DFT results

At the PBEsol level, Bi2O2Te [No. 139] (+1.6% isotropic strain within the (100) plane) shows a density of states N(E) averaged over approximately EF ± 0.2 eV of 0.059 states/eV per atom, an energy relative to the unstrained structure of 3.309 meV/atom and an avg. in-plane stress (+ = tension) of 1.837 GPa. At the HSE06 level, LiAgScAlS4 [No. 82] shows a density of 2.965 g/cm³, an avg. NN distance rNN of 2.347 Å, a cell length a of 5.717 Å, a c-axis lattice parameter of 10.80 Å and a Sc-site bond length averaged over the 4 nearest neighbours of 2.449 Å. At the TM level, MgCuO2 [Cmme] shows a density of states N(E) averaged over approximately EF ± 0.4 eV of 0.280 states/eV per atom. At the HSE06 level, CrRuIrGa [No. 160] shows a largest atomic spin magnetic moment of 2.658 Bohr magnetons. At the LDA level, Ni2In-type Mn2Sn [P63/mmc] (no spin) shows a density of states N(E) averaged over approximately EF ± 0.4 eV of 2.181 states/eV per atom. According to rVV10, FeCo3 [No. 187] has a V/N of 11.2 Å³/atom. According to PBEsol, CsKNaSb [No. 164] has an elastic stiffness c13 of 7.18 GPa, an elastic stiffness c33 of 18.49 GPa, an elastic stiffness c44 of 8.28 GPa and a ν (Hill average) of 0.229. According to r2SCAN, VW2Se6 [P-31m] (remark: doubtful) has a density of states N(E) averaged over approximately EF ± 0.2 eV of 0.336 states/eV per atom.